Formula, Space group, Case, Functional, Remark, Defect formation energy [eV]
Pt5NiGeSi2, C2, "neutral platinum-on-germanium antisite, 36-site supercell, all Δμ = 0 relative to the elemental phases", r²SCAN+SOC, doubtful: it includes the strain energy of another functional's geometry, 1.8
Ga5AlP2Sb4, P1, "neutral gallium-site vacancy (site 3 of 3), 24-site supercell, all Δμ = 0 relative to the elemental phases", HSE06, doubtful: it includes the strain energy of another functional's geometry, 3.2
intermetallic Mg5Rh2Pt, Pbam, "neutral rhodium-on-platinum antisite, 32-site supercell, all Δμ = 0 relative to the elemental phases", HSE06, doubtful: it includes the strain energy of another functional's geometry, 0.5
intermetallic Ca3Pd2Ag, P4/mmm, "neutral calcium-site vacancy (13-fold site), 24-site supercell, all Δμ = 0 relative to the elemental phases", r²SCAN, -, 2.0
K2FeO6I, Fm-3m, "neutral iron-site vacancy, 40-site supercell, all Δμ = 0 relative to the elemental phases", HSE06, not the ground state; doubtful: it includes the strain energy of another functional's geometry, 8.7
intermetallic Ru3CoAl4, P4/mmm, "neutral ruthenium-site vacancy (8-fold site), 32-site supercell, all Δμ = 0 relative to the elemental phases", PET-MAD-S 1.6 (machine-learned potential), -, 1.4
Ga2Al5P7 (gallium aluminum phosphide), Imm2, "neutral aluminum-site vacancy (site 3 of 3), 28-site supercell, all Δμ = 0 relative to the elemental phases", LDA, doubtful: it includes the strain energy of another functional's geometry, 5.3
O2I, P21/c, "neutral oxygen-site vacancy (site 4 of 4), 24-atom cell, O-rich growth conditions", r²SCAN+D4, -, 1.2
AuAg5Te8 (gold silver telluride), I-4, "neutral interstitial carbon, 28-site supercell, all Δμ = 0 relative to the elemental phases", PET-OMat-S+D3(BJ) (machine-learned potential), -, 3.5
intermetallic YPtAu2, I-4m2, "neutral yttrium-on-gold antisite (site 2 of 2), 36-site supercell, all Δμ = 0 relative to the elemental phases", PBEsol, -, 0.0
intermetallic TiNi6Zn, P4/mmm, "neutral zinc-site vacancy, 32-site supercell, all Δμ = 0 relative to the elemental phases", PET-OMat-S (machine-learned potential), -, 2.4
intermetallic Mg2NiIn8, P4/mmm, "neutral interstitial boron, 33-site supercell, all Δμ = 0 relative to the elemental phases", LDA, doubtful: it includes the strain energy of another functional's geometry, 1.8
intermetallic Nb2Cr3Co, R-3m, "neutral niobium-site vacancy, 24-site supercell, all Δμ = 0 relative to the elemental phases", PET-OMat-S (machine-learned potential), -, 3.5
InAl5P3Sb3, P3m1, "neutral phosphorus-site vacancy (site 1 of 3), 48-site supercell, all Δμ = 0 relative to the elemental phases", BEEF-vdW, doubtful, 2.8
In2PSb, P1, "neutral Sb vacancy (site 1 of 2), 36-atom cell, from the pure elements", r²SCAN, -, 2.6
Ge2Sb4STe7, Pm, "neutral germanium-on-tellurium antisite (site 6 of 7), 28-site supercell, all Δμ = 0 relative to the elemental phases", r²SCAN+rVV10, "doubtful: the cells may differ in a second way, such as a distortion that only some of them made, so their differences needn't come from the stated change", 1.3
CaPt3PdB (calcium platinum palladium boride), P6/mmm, "neutral boron-site vacancy, 36-site supercell, all Δμ = 0 relative to the elemental phases", MS0, doubtful: it includes the strain energy of another functional's geometry, 1.3
Ga3Al3PAs5, Pm, "neutral Ga vacancy (next to 3 As and 1 P), 24-atom cell, from the pure elements", HSE06, doubtful: it includes the strain energy of another functional's geometry, 4.4
intermetallic Au4In10Bi, P-1, "neutral interstitial boron, 30-site supercell, all Δμ = 0 relative to the elemental phases", LDA, doubtful: it includes the strain energy of another functional's geometry, 2.4
In4GaAlN6, R3, "neutral Cu interstitial, 24-atom cell, from the pure elements", r²SCAN, -, 3.7
NaBa4B3N6, Im-3m, "neutral Ba interstitial, 28-atom cell, from the pure elements", WC, doubtful: it includes the strain energy of another functional's geometry, 4.6
Ag6InSb (silver indium antimonide), Pmm2, "neutral silver-site vacancy (site 2 of 4), 32-site supercell, all Δμ = 0 relative to the elemental phases", BLYP, doubtful: it includes the strain energy of another functional's geometry, -0.3
intermetallic Zr2Cu2Ga3, P21/m, "neutral interstitial hydrogen, 28-site supercell, all Δμ = 0 relative to the elemental phases", r²SCAN+SOC, doubtful: it includes the strain energy of another functional's geometry, -0.1
Nb3AlC (niobium aluminum carbide), Cmcm, "neutral aluminum-on-niobium antisite (15-fold site), 30-site supercell, all Δμ = 0 relative to the elemental phases", r²SCAN, -, 1.4